Simulation summary

BiSc₃N (Pm3̄m) by hybrid DFT (HSE06) -> formation energy from the elements -1.04 eV atom⁻¹
ZrSeTe (Cm) by TM (remark: doubtful: it includes the strain energy of another functional's geometry) -> formation energy from the elements -1.16 eV atom⁻¹
HgPbSe₂ (P4/mmm) by WC (remark: doubtful: it includes the strain energy of another functional's geometry) -> formation energy from the elements -0.06 eV atom⁻¹
V6AlGa (Amm2) by DFT (r2SCAN) -> formation energy from the elements -0.22 eV atom⁻¹
Mo₅V₂ (C2/m) by MACE-MPA-0 (machine-learned potential) -> formation energy from the elements -0.11 eV atom⁻¹
WTi₂Zr (P4/mmm) by DFT (PBEsol) -> formation energy from the elements 0.03 eV atom⁻¹
In₈CuAuNi₂ (P422) by optPBE-vdW -> formation energy from the elements -0.08 eV atom⁻¹
Cu₅Pt (P4/mmm) by DFT-LDA -> formation energy from the elements -0.03 eV atom⁻¹
CoIrNb (P6₃/mmc) by SevenNet-l3i5 (machine-learned potential) -> formation energy from the elements -0.40 eV atom⁻¹
CrHf₂Si₂ (C2/m) by PET-OMat-S (machine-learned potential) -> formation energy from the elements -0.63 eV atom⁻¹
AuBSe₂ (I4̄2d) by DFT (PBEsol) -> formation energy from the elements 0.07 eV atom⁻¹
Pt₂Si₃ (P4̄c2) by SCAN+rVV10 (remark: doubtful: it includes the strain energy of another functional's geometry) -> formation energy from the elements -0.26 eV atom⁻¹
RuRhP (F-43m) by hybrid DFT (HSE06) (remark: doubtful: it includes the strain energy of another functional's geometry) -> formation energy from the elements -0.72 eV atom⁻¹
VRhCo₄S₈ (R3m) by PET-OMat-S (machine-learned potential) -> formation energy from the elements -0.48 eV atom⁻¹
BiIn₅Pd₂Ni₂ (P3m1) by SevenNet-l3i5 (machine-learned potential) -> formation energy from the elements -0.25 eV atom⁻¹
C₆H₈N₂O₂ (P2₁/c) by DFT-LDA (remark: doubtful: it includes the strain energy of another functional's geometry) -> formation energy from the elements -0.27 eV atom⁻¹
TlZr₅ (Cmmm) by PET-OMat-S (machine-learned potential) -> formation energy from the elements -0.06 eV atom⁻¹
InHg₂CuS₄ (Cm) by N12 -> formation energy from the elements -0.23 eV atom⁻¹
GePbC (I41md) by DFT (r2SCAN) -> formation energy from the elements 0.93 eV atom⁻¹
CdZnPt₈Mg₆ (Cmmm) by DFT (PBEsol) -> formation energy from the elements -0.73 eV atom⁻¹
CdSn₂O₃ (P2₁/m) by r2SCAN+rVV10 -> formation energy from the elements -1.28 eV atom⁻¹
NbPt3 (I4/mmm) by SOGGA -> formation energy from the elements -0.68 eV atom⁻¹
TaZrHfO₆ (Cmmm) by AM05 (remark: doubtful: it includes the strain energy of another functional's geometry) -> formation energy from the elements -3.20 eV atom⁻¹
CdSiAsP (I2₁2₁2₁) by DFT (PBEsol) -> formation energy from the elements -0.14 eV atom⁻¹